Simulation summary

amorphous InGaZnO_x (In/Ga/Zn molar ratio 2/2/1), 98 O atoms, defect-free, quenched sample 2; r²SCAN with semicore states (remark: such values missed their lab check; a learned potential made the glass); ¹⁷O C_Q magnitude averaged over all sites: 4.06 MHz; mean absolute ¹⁷O quadrupolar coupling constant C_Q over the 65 sites coordinated by 3 metal atoms: 4.86 MHz; mean absolute ¹⁷O quadrupolar coupling constant C_Q over the 31 sites coordinated by 4 metal atoms: 2.50 MHz
melt-quenched amorphous InGaZnO4 (quench rate 3 K/ps), 96 O atoms, defect-free, quenched sample 1; LAK on r²SCAN geometries (remark: such values missed their lab check; a learned potential made the glass); ¹⁷O C_Q magnitude averaged over all sites: 3.42 MHz; mean absolute ¹⁷O quadrupolar coupling constant C_Q over the 46 sites coordinated by 3 metal atoms: 4.42 MHz; mean absolute ¹⁷O quadrupolar coupling constant C_Q over the 50 sites coordinated by 4 metal atoms: 2.50 MHz
amorphous In-Ga-Zn oxide (In:Ga:Zn = 1:1:2), 90 O atoms, defect-free, quenched sample 5; r²SCAN (remark: such values missed their lab check; a learned potential made the glass); ¹⁷O C_Q magnitude averaged over all sites: 3.67 MHz; mean absolute ¹⁷O quadrupolar coupling constant C_Q over the 42 sites coordinated by 3 metal atoms: 4.86 MHz; mean absolute ¹⁷O quadrupolar coupling constant C_Q over the 48 sites coordinated by 4 metal atoms: 2.62 MHz
amorphous InGaZnO_x (In/Ga/Zn molar ratio 5/1/6), defect-free; HSE06 on r²SCAN geometries (remark: such values missed their lab check; a learned potential made the glass); average magnitude of the ¹⁷O quadrupole coupling constant C_Q (mean of 4 melt-quenched structures): 3.04 MHz; mean absolute C_Q(¹⁷O), min. of 4 quenched samples: 2.79 MHz; mean absolute ¹⁷O quadrupolar coupling constant C_Q (maximum of 4 quenched samples): 3.21 MHz; scatter (1σ) of the mean size of the quadrupole coupling C_Q of ¹⁷O (over 4 quenched samples): 0.18 MHz; mean size of the quadrupole coupling C_Q of ⁶⁷Zn (mean over 4 quenched samples): 20.9 MHz; mean size of the quadrupole coupling C_Q of ⁶⁷Zn (lowest of 4 quenched samples): 20.6 MHz
In2O3 (amorphous), 108 O atoms, defect-free, quenched sample 1; LAK on r²SCAN geometries (remark: such values missed their lab check; a learned potential made the glass); ¹⁷O C_Q magnitude averaged over all sites: 2.85 MHz; mean absolute ¹⁷O quadrupolar coupling constant C_Q over the 36 sites coordinated by 3 metal atoms: 3.95 MHz; mean absolute ¹⁷O quadrupolar coupling constant C_Q over the 72 sites coordinated by 4 metal atoms: 2.29 MHz
amorphous In-Zn oxide (In:Zn = 1:1), defect-free; LAK on r²SCAN geometries (remark: such values missed their lab check; a learned potential made the glass); average magnitude of the ¹⁷O quadrupole coupling constant C_Q (mean of 4 melt-quenched structures): 2.42 MHz; mean absolute C_Q(¹⁷O), min. of 4 quenched samples: 2.36 MHz; mean absolute ¹⁷O quadrupolar coupling constant C_Q (maximum of 4 quenched samples): 2.51 MHz; scatter (1σ) of the mean size of the quadrupole coupling C_Q of ¹⁷O (over 4 quenched samples): 0.07 MHz; mean size of the quadrupole coupling C_Q of ⁶⁷Zn (mean over 4 quenched samples): 21.1 MHz; mean size of the quadrupole coupling C_Q of ⁶⁷Zn (lowest of 4 quenched samples): 19.3 MHz
a-GaZnO (Ga:Zn = 1:1), 90 O atoms, defect-free, quenched sample 2; HSE06 on r²SCAN geometries (remark: such values missed their lab check; a learned potential made the glass); ¹⁷O C_Q magnitude averaged over all sites: 4.37 MHz; mean absolute ¹⁷O quadrupolar coupling constant C_Q over the 59 sites coordinated by 3 metal atoms: 5.10 MHz; mean absolute ¹⁷O quadrupolar coupling constant C_Q over the 31 sites coordinated by 4 metal atoms: 3.00 MHz
amorphous InGaZnO_x (In/Ga/Zn molar ratio 3/1/2), 96 O atoms, defect-free, quenched sample 2; r²SCAN (remark: such values missed their lab check; a learned potential made the glass); ¹⁷O C_Q magnitude averaged over all sites: 3.21 MHz; mean absolute ¹⁷O quadrupolar coupling constant C_Q over the 32 sites coordinated by 3 metal atoms: 4.52 MHz; mean absolute ¹⁷O quadrupolar coupling constant C_Q over the 64 sites coordinated by 4 metal atoms: 2.55 MHz
amorphous InGaZnO_x (In/Ga/Zn molar ratio 4/1/1), 102 O atoms, defect-free, quenched sample 1; HSE06 on r²SCAN geometries (remark: such values missed their lab check; a learned potential made the glass); ¹⁷O C_Q magnitude averaged over all sites: 3.44 MHz; mean absolute ¹⁷O quadrupolar coupling constant C_Q over the 44 sites coordinated by 3 metal atoms: 4.75 MHz; mean absolute ¹⁷O quadrupolar coupling constant C_Q over the 58 sites coordinated by 4 metal atoms: 2.45 MHz
amorphous InGaZnO_x (In/Ga/Zn molar ratio 1/2/1), 99 O atoms, defect-free, quenched sample 2; r²SCAN (remark: such values missed their lab check; a learned potential made the glass); ¹⁷O C_Q magnitude averaged over all sites: 4.20 MHz; mean absolute ¹⁷O quadrupolar coupling constant C_Q over the 64 sites coordinated by 3 metal atoms: 4.87 MHz; mean absolute ¹⁷O quadrupolar coupling constant C_Q over the 35 sites coordinated by 4 metal atoms: 2.96 MHz
amorphous InGaZnO_x (In/Ga/Zn molar ratio 2/1/1), 99 O atoms, defect-free, quenched sample 7; LAK on r²SCAN geometries (remark: such values missed their lab check; a learned potential made the glass); ¹⁷O C_Q magnitude averaged over all sites: 3.52 MHz; mean absolute ¹⁷O quadrupolar coupling constant C_Q over the 54 sites coordinated by 3 metal atoms: 4.40 MHz; mean absolute ¹⁷O quadrupolar coupling constant C_Q over the 45 sites coordinated by 4 metal atoms: 2.47 MHz
a-GaZnO (Ga:Zn = 5:1), 102 O atoms, defect-free, quenched sample 1; HSE06 on r²SCAN geometries (remark: such values missed their lab check; a learned potential made the glass); ¹⁷O C_Q magnitude averaged over all sites: 4.95 MHz; mean absolute ¹⁷O quadrupolar coupling constant C_Q over the 80 sites coordinated by 3 metal atoms: 5.51 MHz; mean absolute ¹⁷O quadrupolar coupling constant C_Q over the 20 sites coordinated by 4 metal atoms: 2.69 MHz
amorphous In-Ga-Zn oxide (In:Ga:Zn = 1:1:4), 84 O atoms, defect-free, quenched sample 2; r²SCAN with semicore states (remark: such values missed their lab check; a learned potential made the glass); ¹⁷O C_Q magnitude averaged over all sites: 2.96 MHz; mean absolute ¹⁷O quadrupolar coupling constant C_Q over the 22 sites coordinated by 3 metal atoms: 4.37 MHz; mean absolute ¹⁷O quadrupolar coupling constant C_Q over the 62 sites coordinated by 4 metal atoms: 2.46 MHz
amorphous InGaZnO_x (In/Ga/Zn molar ratio 1/3/6), defect-free; HSE06 on r²SCAN geometries (remark: such values missed their lab check; a learned potential made the glass); average magnitude of the ¹⁷O quadrupole coupling constant C_Q (mean of 4 melt-quenched structures): 3.68 MHz; mean absolute C_Q(¹⁷O), min. of 4 quenched samples: 3.38 MHz; mean absolute ¹⁷O quadrupolar coupling constant C_Q (maximum of 4 quenched samples): 3.93 MHz; scatter (1σ) of the mean size of the quadrupole coupling C_Q of ¹⁷O (over 4 quenched samples): 0.24 MHz; mean size of the quadrupole coupling C_Q of ⁶⁷Zn (mean over 4 quenched samples): 23.4 MHz; mean size of the quadrupole coupling C_Q of ⁶⁷Zn (lowest of 4 quenched samples): 22.2 MHz
amorphous Ga-Zn oxide (Ga:Zn = 2:1), 96 O atoms, defect-free, quenched sample 2; LAK on r²SCAN geometries (remark: such values missed their lab check; a learned potential made the glass); ¹⁷O C_Q magnitude averaged over all sites: 4.47 MHz; mean absolute ¹⁷O quadrupolar coupling constant C_Q over the 76 sites coordinated by 3 metal atoms: 4.77 MHz; mean absolute ¹⁷O quadrupolar coupling constant C_Q over the 18 sites coordinated by 4 metal atoms: 3.20 MHz
a-InZnO (In:Zn = 1:3), 81 O atoms, defect-free, quenched sample 4; HSE06 on r²SCAN geometries (remark: such values missed their lab check; a learned potential made the glass); ¹⁷O C_Q magnitude averaged over all sites: 2.49 MHz; mean absolute ¹⁷O quadrupolar coupling constant C_Q over the 6 sites coordinated by 3 metal atoms: 3.84 MHz; mean absolute ¹⁷O quadrupolar coupling constant C_Q over the 71 sites coordinated by 4 metal atoms: 2.40 MHz; mean absolute ¹⁷O quadrupolar coupling constant C_Q over the 4 sites coordinated by 5 metal atoms: 2.01 MHz
amorphous InGaZnO_x (In/Ga/Zn molar ratio 2/1/2), 91 O atoms, defect-free, quenched sample 4; HSE06 on r²SCAN geometries (remark: such values missed their lab check; a learned potential made the glass); ¹⁷O C_Q magnitude averaged over all sites: 3.53 MHz; mean absolute ¹⁷O quadrupolar coupling constant C_Q over the 33 sites coordinated by 3 metal atoms: 4.94 MHz; mean absolute ¹⁷O quadrupolar coupling constant C_Q over the 57 sites coordinated by 4 metal atoms: 2.75 MHz
amorphous Ga-Zn oxide (Ga:Zn = 1:5), 78 O atoms, defect-free, quenched sample 1; r²SCAN with semicore states (remark: such values missed their lab check; a learned potential made the glass); ¹⁷O C_Q magnitude averaged over all sites: 2.98 MHz; mean absolute ¹⁷O quadrupolar coupling constant C_Q over the 24 sites coordinated by 3 metal atoms: 4.46 MHz; mean absolute ¹⁷O quadrupolar coupling constant C_Q over the 53 sites coordinated by 4 metal atoms: 2.34 MHz
amorphous In-Ga-Zn oxide (In:Ga:Zn = 2:3:1), 102 O atoms, defect-free, quenched sample 1; LAK on r²SCAN geometries (remark: such values missed their lab check; a learned potential made the glass); ¹⁷O C_Q magnitude averaged over all sites: 3.96 MHz; mean absolute ¹⁷O quadrupolar coupling constant C_Q over the 66 sites coordinated by 3 metal atoms: 4.61 MHz; mean absolute ¹⁷O quadrupolar coupling constant C_Q over the 35 sites coordinated by 4 metal atoms: 2.73 MHz
amorphous InGaZnO_x (In/Ga/Zn molar ratio 1/4/1), 102 O atoms, defect-free, quenched sample 1; r²SCAN with semicore states (remark: such values missed their lab check; a learned potential made the glass); ¹⁷O C_Q magnitude averaged over all sites: 4.53 MHz; mean absolute ¹⁷O quadrupolar coupling constant C_Q over the 79 sites coordinated by 3 metal atoms: 5.03 MHz; mean absolute ¹⁷O quadrupolar coupling constant C_Q over the 23 sites coordinated by 4 metal atoms: 2.79 MHz
a-InGaO (In:Ga = 1:1), 108 O atoms, defect-free, quenched sample 1; r²SCAN (remark: such values missed their lab check; a learned potential made the glass); ¹⁷O C_Q magnitude averaged over all sites: 4.12 MHz; mean absolute ¹⁷O quadrupolar coupling constant C_Q over the 68 sites coordinated by 3 metal atoms: 4.99 MHz; mean absolute ¹⁷O quadrupolar coupling constant C_Q over the 40 sites coordinated by 4 metal atoms: 2.63 MHz
amorphous InGaZnO_x (In/Ga/Zn molar ratio 3/1/1), defect-free; HSE06 on r²SCAN geometries (remark: such values missed their lab check; a learned potential made the glass); average magnitude of the ¹⁷O quadrupole coupling constant C_Q (mean of 4 melt-quenched structures): 3.43 MHz; mean absolute C_Q(¹⁷O), min. of 4 quenched samples: 3.22 MHz; mean absolute ¹⁷O quadrupolar coupling constant C_Q (maximum of 4 quenched samples): 3.65 MHz; scatter (1σ) of the mean size of the quadrupole coupling C_Q of ¹⁷O (over 4 quenched samples): 0.18 MHz; mean size of the quadrupole coupling C_Q of ⁶⁷Zn (mean over 4 quenched samples): 22.3 MHz; mean size of the quadrupole coupling C_Q of ⁶⁷Zn (lowest of 4 quenched samples): 19.9 MHz
amorphous InGaZnO_x (In/Ga/Zn molar ratio 10/1/1), 105 O atoms, defect-free, quenched sample 4; r²SCAN with semicore states (remark: such values missed their lab check; a learned potential made the glass); ¹⁷O C_Q magnitude averaged over all sites: 3.15 MHz; mean absolute ¹⁷O quadrupolar coupling constant C_Q over the 40 sites coordinated by 3 metal atoms: 4.70 MHz; mean absolute ¹⁷O quadrupolar coupling constant C_Q over the 65 sites coordinated by 4 metal atoms: 2.19 MHz
amorphous In-Zn oxide (In:Zn = 5:1), 102 O atoms, defect-free, quenched sample 1; LAK on r²SCAN geometries (remark: such values missed their lab check; a learned potential made the glass); ¹⁷O C_Q magnitude averaged over all sites: 2.82 MHz; mean absolute ¹⁷O quadrupolar coupling constant C_Q over the 26 sites coordinated by 3 metal atoms: 4.46 MHz; mean absolute ¹⁷O quadrupolar coupling constant C_Q over the 71 sites coordinated by 4 metal atoms: 2.31 MHz; mean absolute ¹⁷O quadrupolar coupling constant C_Q over the 5 sites coordinated by 5 metal atoms: 1.59 MHz
amorphous InGaZnO_x (In/Ga/Zn molar ratio 1/3/2), 96 O atoms, defect-free, quenched sample 1; r²SCAN with semicore states (remark: such values missed their lab check; a learned potential made the glass); ¹⁷O C_Q magnitude averaged over all sites: 4.26 MHz; mean absolute ¹⁷O quadrupolar coupling constant C_Q over the 68 sites coordinated by 3 metal atoms: 4.89 MHz; mean absolute ¹⁷O quadrupolar coupling constant C_Q over the 28 sites coordinated by 4 metal atoms: 2.71 MHz
a-InGaO (In:Ga = 1:2), 108 O atoms, defect-free, quenched sample 1; r²SCAN with semicore states (remark: such values missed their lab check; a learned potential made the glass); ¹⁷O C_Q magnitude averaged over all sites: 4.33 MHz; mean absolute ¹⁷O quadrupolar coupling constant C_Q over the 76 sites coordinated by 3 metal atoms: 5.08 MHz; mean absolute ¹⁷O quadrupolar coupling constant C_Q over the 32 sites coordinated by 4 metal atoms: 2.55 MHz
amorphous In-Ga oxide (In:Ga = 3:1), 108 O atoms, defect-free, quenched sample 2; HSE06 on r²SCAN geometries (remark: such values missed their lab check; a learned potential made the glass); ¹⁷O C_Q magnitude averaged over all sites: 3.85 MHz; mean absolute ¹⁷O quadrupolar coupling constant C_Q over the 53 sites coordinated by 3 metal atoms: 4.99 MHz; mean absolute ¹⁷O quadrupolar coupling constant C_Q over the 55 sites coordinated by 4 metal atoms: 2.75 MHz